| Crystal | Symmetry | Case | Method | Result | measured |
|---|---|---|---|---|---|
| Cu3MoCl6 | P31m, No. 157 | - | r2SCAN+rVV10 | largest atomic moment 1.67 μB; magnetisation 0.00 T; lead of parallel spins over the best other order -109 meV per magnetic atom | - |
| LiMoO2 | R-3m, No. 166 | - | r2SCAN+U | net magnetic moment 0.00 μB per atom | - |
| VO2(M1) | - | - | r2SCAN+U fit to orders, Monte Carlo | Curie temperature by the fit to orders 82 K | - |
| CsBi2CuS4 | Cmc21, No. 36 | - | r2SCAN+rVV10 | net magnetic moment 0.00 μB per atom | - |
| GdNbH8 | C2/c, No. 15 | - | hybrid DFT (HSE06) | band gap by HSE06 0.35 eV | - |
| calcite-type CoCO3 | - | - | DFT (r2SCAN) | largest atomic moment 2.59 μB; magnetisation 0.00 T; lead of parallel spins over the best other order -10 meV per magnetic atom | saturation magnetisation = 0.0603 T (in the basal plane, spontaneous weak ferromagnetic moment of canted antiferromagnet, not sublattice saturation) |
| Ag3SbS4 | Cc, No. 9 | - | DFT (r2SCAN) | formation energy -0.14 eV per atom | - |
| Sr2NI | R-3m, No. 166 | no spin | r2SCAN+rVV10 | formation energy -1.35 eV per atom | - |